Simulation summary

compound & symmetry & case & method & remark & result \\
\hline
gas-phase ligand-exchange reaction GeCl₄ + BH₃ → GeHCl₃ + BH₂Cl & - & - & PW6B95-D3(BJ)//ωB97X-D3(BJ) & not checked against measurements & ΔH_rxn at 298 K -42.9 kJ mol⁻¹ \\
water attack on a SiF₃-CH₂SiH₃ cluster representing SiC or SiCO with Si–C bond rupture in aqueous medium & - & in pure water, 3 extra waters treated explicitly, associative pathway other than the most favorable one found & PBE0-D3(BJ)/SMD//B3LYP-D4 & this method missed its lab check & maximum Gibbs energy rise from the reactants or any minimum to a later transition state at 25 °C 146.7 kJ mol⁻¹ \\
polar o-phase of ZrO₂ (Pca2₁) & - & in-plane cell vectors of the polar phase's (111) plane scaled by +2% biaxial strain, own orientation of lowest energy & HSE06 on r2SCAN+rVV10 geometries & not checked against measurements & HOMO energy relative to the polar Pca2_1 film, anion-aligned 0.00 eV; conduction band minimum relative to that of the polar Pca21 film (aligned at the anions) 0.00 eV \\
the reaction SiClN(CH3)2* → N(CH3)2* + SiCl* on Si-terminated ZrSi2(021) (axes c < a < b) & - & - & harmonic transition-state theory on optB88-vdW//rev-vdW-DF2 & the same calculation in rev-vdW-DF2 missed its lab check on barriers & base-10 logarithm of the forward reaction rate constant in s⁻¹ at 200 °C 9.3; base-10 logarithm of the forward reaction rate constant in s⁻¹ at 300 °C 10.0; base-10 logarithm of the forward reaction rate constant in s⁻¹ at 400 °C 10.5; log10 of the reverse rate constant in s⁻¹ at 300 °C, per site at unit coverages 3.4 \\
interstitial H in amorphous Ga-Zn-O with an Ga/Zn atomic ratio of 1/1 & - & realization no. 5 of the 162-atom cell & DD-PBE0 & a learned potential made the glass; not checked against measurements & charge transition level ε(+1/-1) below the CBM using the lowest-energy site of each charge state (-1 state restricted to the hydride) 0.28 eV; E_CBM − ε(+1/-1), each charge state in its own ground-state site 0.43 eV \\
the gas-phase dissociative electron attachment e⁻ + AlCl2(NMe2) → AlCl2 + NMe2⁻ & - & - & B2GP-PLYP-D3(BJ)//ωB97X-D3(BJ) & not checked against measurements & thermochemical threshold at 0 K 3.55 eV \\
cubic scandium trialuminide & Pm-3m, no. 221 & free-standing (111) slab, 0.24 nm thick,, 1-atomic-layer slab & RPBE on rescaled r2SCAN geometries & - & electronic density of states at the Fermi energy, N(EF) 0.955 states/(eV atom) \\
aqueous-phase deprotonation [Zn(NH₃)₂(H₂O)₄]²⁺ → [Zn(NH₃)₂(OH)(H₂O)₂]⁺ + H⁺ + H₂O & - & - & ωB97M-V/SMD//B3LYP-D4 with 12 explicit outer waters plus a DLPNO-CCSD(T) correction found without them & the same calculation in ωB97M-V/SMD missed its lab check; the method's mean absolute error on like measurements is 1.9 log units & dissociation constant (pKa, 25 °C) 7.1 \\
amorphous In-Ga-Zn oxide (In:Ga:Zn = 1:1:2) & - & O atom (bonded to 1 Ga and 3 Zn; 3.87 Å from the defect) at interstitial H (charge +1; as a hydroxyl; nearest metals Ga at 2.4 Å, Zn at 2.5 Å, Zn at 2.6 Å, Zn at 2.8 Å and Ga at 2.9 Å) & LAK on r2SCAN geometries & such values missed their lab check; a learned potential made the glass & ¹⁷O C_Q -2.96 MHz \\
reaction Ru(C6H6)(tmm)* + O* → Ru(cyclo[CCHCHCHCHCH])(tmm)* + OH* on Ru(0001) & - & tmm: trimethylenemethane & r2SCAN+rVV10//rev-vdW-DF2 & this method puts whole depositions too far uphill & ΔEr (each adsorbed species calculated separately) -2.75 eV \\
α-cristobalite SiO₂ (101) with silanol number αOH = 4.9 nm⁻² (single silanols) & - & N atom (in C7H12HfNO; bonded to 2 C and Hf) of the adsorbed product of the step O-Hf(C5H5)(NMe2)2* + H2O → O-Hf(C5H5)(NMe2)(OH)* + HNMe2 (earlier: HfCp(NMe2)3 binds at O-H and loses NMe2 as HNMe2), surface coverage 0.61 nm⁻² & HSE06 ΔSCF on r2SCAN+rVV10 geometries & not checked against measurements; the product may have lower forms & shift in N 1s core-electron binding energy (CEBE) from N coordinated to 2 C and one Hf in an isolated HfCp(NMe2)3 molecule 0.53 eV \\
SiGe (F-43m) with Ga replacing 0.926% of the Si atoms (2.2×10²⁰ cm⁻³) & - & ordered alloy, periodically repeated neutral dopants, lattice constants fixed at the undoped r2SCAN values, no SOC & r2SCAN & not checked against measurements & VBM position above EF 0.132 eV; EC − EF 0.881 eV \\
electron-induced heterolytic cleavage C₂F₃Br → C₂F₃⁺ + Br⁻ in the gas phase & - & parent molecule: bromotrifluoroethylene & CCSD(T)//ωB97X-D3(BJ) & not checked against measurements; a ground state's spin is unsure & thermochemical threshold at 0 K 10.31 eV \\
α-Al2O3 & R-3c & Cl on O's site next to a vacancy of O, charge 0, spin 1/2, about C1 symmetry, nucleus: Al with 5 O at 1.82 to 2.06 Å, 2.56 Å from the atom with the most spin & HSE06 & the isotropic part lacks core polarization & ²⁷Al isotropic hyperfine coupling constant 457 MHz; axial part b of the aluminum-27 hyperfine interaction (A∥ = A_iso + 2b) 22.4 MHz \\
Se-site S in free-standing 1T-SnSe₂ single layer & - & - & r2SCAN+rVV10 & such values missed their lab check & (+2/0) CTL above the VBM -0.44 eV; (+2/0) CTL below the CBM 1.55 eV; ε(+2/0) − E_vac -6.78 eV \\
otherwise H-covered Si(110) & - & band of the bend of SiH bonded to Ge and two Si (2 modes per cell) at the reacting site after the step SiH4(g) → SiH3* + H* (at two bonded surface atoms (bare Ge and bare Ge)), 1.3 nm² cell & rev-vdW-DF2 & not checked against measurements; the product may have lower forms & surface-normal component of the infrared intensity per cell 1.6 km/mol \\
wz-Zn₀.₆₇Mg₀.₃₃O with 4.17% of the O sites vacant and no compensating defects & - & σ = 0, single SQS configuration, Zn₃₂Mg₁₆O₄₆ & r2SCAN & not checked against measurements & a-axis length 3.229 Å; unit-cell edge c 5.127 Å \\
gaseous SnH2(OMe) & - & name: dihydrido(methoxo)tin & ωB97X-D3(BJ) & - & Hirshfeld spin on the OMe ligand 0.11 \\
Σ27 (552)[1-10] symmetric tilt grain boundary in CsCl-type IrAl & - & - & PBEsol & not checked against measurements; a lower structure may exist; may depend on the cell's size & work of separation of the interface 3.42 J m⁻² \\
hydrogenated amorphous silicon, with 10% H (modelled as H12Si108) & - & reaction Si-H + HF → Si-F + H2 of one molecule with one Si-H bond, at one 1.5 Å bond picked as typical, with the attacked Si bonded to H at 1.50, Si at 2.35, Si at 2.36 and Si at 2.36 Å, and the leaving H to 1 Si, before the molecule comes & r2SCAN+rVV10 & a learned potential made the glass & Bader charge on the attacked Si atom 0.68 e; leaving H Bader charge -0.63 e \\
the Al adatom on Al/Hf-terminated CrB-type HfAl(001) & - & ideal cut & r2SCAN & not checked against measurements; uses lower magnetic states in which it wasn't relaxed; this ideal face wouldn't be stable in equilibrium & effective attempt frequency ν* (Vineyard) for migration across [100] 150 THz; size of the imaginary frequency along the reaction coordinate at the transition state, jump across [100] 2.7 THz \\
second transition state in the aqueous cleavage of the Si-O bond of Si(OH)3-OH by HF with H3PO4 & - & 3 further explicit waters, etchant at 1 mol/L, its parts already together, associative path; at this point: H transfer & B3LYP-D4/C-PCM & - & internuclear distance of the scissile Si–O bond to the leaving group 1.806 Å; magnitude of the imaginary wavenumber 652 cm^-1 \\
InGaZnO₄ quenched into the amorphous state at 270 K ps⁻¹ & - & O atom (bonded to 2 Ga and 1 Zn; 3.68 Å from the defect) at an O vacancy (charge 0; the missing O was bonded to 1 In and 2 Zn; nearest metals Zn at 1.4 Å, In at 1.7 Å, Zn at 1.8 Å, In at 3.2 Å and Zn at 3.5 Å) & LAK on r2SCAN geometries & such values missed their lab check; a learned potential made the glass; the structure isn't a minimum in HSE06 & ¹⁷O C_Q 4.47 MHz \\
CH₃C(C)NCHCHN* on Al/Ni-terminated NiAl(110) & - & - & rev-vdW-DF2 & this method missed its lab check & formation energy referenced to gas-phase CH₄, NH₃ and H₂ 6.15 eV \\
zinc-blende gallium arsenide & F-43m, no. 216 & oxygen-for-arsenic substitution, charge state +1, free-carrier scattering neglected, defect concentration 1 × 10²⁰ cm⁻³ & PBEsol (partly with r2SCAN force constants) + T-matrix and Boltzmann transport & the same calculation in r2SCAN missed its lab check on dopants that give free carriers & average mass-only phonon-defect scattering rate at 0.5 THz 0.0093 ns⁻¹; average mass-only phonon-defect scattering rate at 1 THz 0.16 ns⁻¹; average mass-only phonon-defect scattering rate at 1.5 THz 1.1 ns⁻¹; average mass-only phonon-defect scattering rate at 2 THz 5.6 ns⁻¹; average mass-only phonon-defect scattering rate at 3 THz 23 ns⁻¹; average mass-only phonon-defect scattering rate at 4 THz 6.6 ns⁻¹ \\
gaseous InCl2I & - & - & PBE0-D3(BJ) & - & molecular dipole 1.28 D; HOMO energy, E_HOMO -8.32 eV; theoretical HOMO–LUMO gap 5.38 eV; zero-point vibrational correction 7.2 kJ mol⁻¹; standard absolute molar entropy, 298 K 362 J/(mol K); harmonic vibrational frequency of the most intense IR band 387 cm^-1 \\
free pair of neutral magnesium and tungsten atoms & - & screened-to-unscreened ratio of the internuclear potential, for the lowest state found & scalar-relativistic r2SCAN & not checked against measurements; lacks spin-orbit coupling, which matters here & screening function φ(2.6 Å) -0.000145 \\
MAX-phase V₂GeC & - & DFT-r2SCAN optimised crystal structure & HSE06 + Boltzmann transport with a constant mean free path & the same calculation in r2SCAN missed its lab check; the mean Hall coefficient's sign depends on the scattering that is assumed & normal Hall coefficient at 295 K (low field along a, negative for n-type conduction) -2.07 ×10⁻¹⁰ m³/C; normal Hall coefficient at 295 K in a weak magnetic field parallel to c (negative for n-type conduction) -1.91 ×10⁻¹⁰ m³/C; 295 K ordinary Hall coeff. (low field, avg. over directions, − for electrons, + for holes) -2.02 ×10⁻¹⁰ m³/C \\
beta-gallium oxide & - & lithium at an interstitial site, direction-averaged, q = +1, n_def = 1e20 cm⁻³, carrier-phonon scattering not included & PBEsol (partly with r2SCAN force constants) + T-matrix and Boltzmann transport & the same calculation in r2SCAN missed its lab check on dopants that give free carriers; the defect's scattering is probably a little low; probably a little high, from the phonon mesh & lattice thermal conductivity reduction at 300 K 13 %; increase in thermal resistivity at 300 K 8.8 m K/kW \\
(0001) surface of β-Si₃N₄ with 6.0 OH and 6.0 NH groups per square nanometre & - & reaction OH* + aniline → NHPh* + H2O, surface cell area 1.50 nm², p = 10 Pa & transition-state theory on optB88-vdW//r2SCAN+rVV10 & r2SCAN+rVV10 missed its lab check on sticking probabilities; the slab has a lower form & log₁₀ of the net reaction rate per surface site (s⁻¹) at 150 °C, side reactions ignored -21.4; log₁₀ of the net reaction rate per surface site (s⁻¹) at 250 °C, side reactions ignored -17.6; log₁₀ of the net reaction rate per surface site (s⁻¹) at 350 °C, side reactions ignored -14.9; log₁₀ of the net reaction rate per surface site (s⁻¹) at 450 °C, side reactions ignored -13.0 \\
detachment of the CCHCHCHCHCH ring from Mo(cyclo[CCHCHCHCHCH])* on Mo(110), with both the ring and Mo remaining adsorbed & - & - & optB88-vdW//rev-vdW-DF2 & the same calculation in rev-vdW-DF2 missed its lab check; the top lies below the separated reactants or products & Ea from the adsorbed reactant 0.51 eV \\
B2 RuAl & Pm-3m & Mn on Al's site & RPBE & not checked against measurements & isotropic elastic dipole (positive for lattice expansion) -1.0 eV \\